formula & system & theory & remark & Bader charge on Zr in the ground state [e] & Bader charge of Zr with the core hole (hole charge included) [e] \\
\hline
clean monoclinic ZrO$_{2}$(001) surface & surface Zr atom (bonded to 6 O; 0.9 Å below the adsorbate-free surface's top heavy atom) beside reacted EtOH (split into C2H5O (on Zr) and H (on O)), adsorbate coverage of 0.93 per nm² & r²SCAN on r²SCAN+rVV10 geometries & the surface is metastable, as it has a lower form; other products may be lower & 2.66 & 2.70 \\